| formula | symmetry | case | theory | result | lab value |
|---|---|---|---|---|---|
| LiAs (lithium monoarsenide) | P21/c | - | r²SCAN | density 3.76 g/cm³; energy above competing phases -7 meV/atom; cohesive energy 2.80 eV/atom | density = 3.77 g/cm³ (monoclinic, X-ray) |
| LaAu2 | P6/mmm | - | r²SCAN | energy of formation -0.89 eV/atom | - |
| Li4CaZnFe4O10 | P1 | - | r²SCAN | volume 11.6 Å³/atom | - |
| Rh7Ga3 | C2/m | - | GGA-PBE | calculated band gap 0.00 eV | - |
| YRh2 | Fd-3m | - | GGA-PBE | shear modulus 64 GPa; Young's modulus 168 GPa | - |
| Ag2SrSiS4 | I222 | - | HSE | calculated least direct gap 2.08 eV | - |
| CoVO3 | Pnma | - | r²SCAN | calculated band gap 0.94 eV | - |
| NaOH (caustic soda) | P213 | - | r²SCAN | calculated least direct gap 4.37 eV | - |
| Cs3PdBr | Cmcm | - | optB86b-vdW | volume 46.6 Å³/atom | - |
| Rb2CuMnF6 | I4/mmm | - | r2SCAN+U | volume 14.7 Å³/atom | - |
| PuNi2Ge2 | I4/mmm | - | r²SCAN | density 10.32 g/cm³; energy above competing phases 8 meV/atom; cohesive energy 4.64 eV/atom; states at Fermi level 1.00 per eV per atom | - |
| Cr2BeP | P21/m | no spin | r²SCAN | shear modulus 116 GPa; Young's modulus 297 GPa | - |